First-principles data

- Pb4Ru4O13 [Pmma]: r2SCAN meta-GGA mass density 8.75 g/cm³, cohesion energy 4.72 eV/atom, DOS at E_F 0.299 per eV per atom
- BiTe [P-3m1]: GGA-PBEsol mass density 8.31 g/cm³, decomposition energy (negative if stable) 3 meV per atom, DOS at E_F 0.02 per eV per atom; vs expt.: density = 8.16 g/cm³ (tsumoite, measured specific gravity)
- ordered Ta0.5Nb0.5C [P63/mmc]: GGA-PBEsol mass density 11.29 g/cm³, decomposition energy (negative if stable) -10 meV per atom, DOS at E_F 0.20 per eV per atom
- CsAlAs2Se5 [P1]: HSE06 hybrid DFT calculated E_g (direct) 2.62 eV, calculated fundamental gap including spin–orbit effects 2.22 eV